Be$_{2}$RbCN$_{3}$ [C2, no. 5] (temperature: 300) was studied in Boltzmann equation in r²SCAN+rVV10, where its mean κ$_{lat}$ at T = 300 K obtained by solving the phonon Boltzmann equation with r2SCAN force constants equals 17.70 W/m·K.